Calculated properties

We ran PBEsol on MnFeCo2 [P4/mmm, tetragonal] and found that its N(E) within ~0.2 eV of EF is 0.594 states/eV per atom, its average Fermi velocity is 2.827 10⁵ m/s, its spin polarisation of the electronic states near the Fermi level is 63.23 % and its largest atomic spin magnetic moment is 2.971 μ_B.

When a sheet of Ta3SnS8 (on the lattice of Ti3SnS8) is calculated with optB86b-vdW (remark: doubtful), the N(E) within ~0.2 eV of EF is 0.509 states/eV per atom.

When Ta2TiW2C5 [C2/m] is calculated with r²SCAN, the N(E) within ~0.2 eV of EF is 0.316 states/eV per atom.

We ran PW91 on TaNbAsP [Imm2, orthorhombic] (-1.6% biaxial strain parallel to (100)) (remark: doubtful: the k-mesh, or the interpolation on it, may be too coarse) and found that its N(E) within ~0.2 eV of EF is 0.142 states/eV per atom.

When CaMgCuO3 [Imm2, orthorhombic] (under 4 GPa pressure) is calculated with PBEsol, the N(E) within ~0.2 eV of EF is 0.117 states/eV per atom.

When Sr2ZrRuO6 [P4/mmm, tetragonal] is calculated with PBEsol (remark: not the ground state; doubtful), the N(E) within ~0.2 eV of EF is 0.399 states/eV per atom and the largest atomic spin magnetic moment is 0.404 μ_B.

We ran r²SCAN on CoAl3 [P4/mmm, tetragonal] (+1.6% biaxial strain parallel to (001)) and found that its N(E) within ~0.2 eV of EF is 0.439 states/eV per atom, its average Fermi velocity is 5.810 10⁵ m/s, its total energy per atom referenced to zero strain is 4.999 meV atom⁻¹ and its direction-averaged in-plane stress σip (positive for tension) is 3.558 GPa.

We ran r²SCAN+rVV10 on Sr2TiRuO6 [P4/mmm, tetragonal] and found that its N(E) within ~0.2 eV of EF is 0.130 states/eV per atom.

We ran PBE+D3(BJ) on CuSe [P4/nmm, tetragonal] (+1.6% biaxial strain parallel to (001)) and found that its N(E) within ~0.2 eV of EF is 0.710 states/eV per atom, its total energy per atom referenced to zero strain is 2.319 meV atom⁻¹ and its direction-averaged in-plane stress σip (positive for tension) is 1.382 GPa.

We ran LDA on TiSTe [R3m] (at 2 GPa) and found that its N(E) within ~0.2 eV of EF is 0.696 states/eV per atom and its average Fermi velocity is 1.786 10⁵ m/s.

We ran PBEsol on CoAl [Pm-3m, cubic] (in the unit cell of CoSi) and found that its N(E) within ~0.2 eV of EF is 0.404 states/eV per atom, its average Fermi velocity is 3.430 10⁵ m/s and its largest atomic spin magnetic moment is 0.000 μ_B.

When Pb2HfNbO6 [P4/mmm, tetragonal] is calculated with r²SCAN, the N(E) within ~0.2 eV of EF is 0.441 states/eV per atom.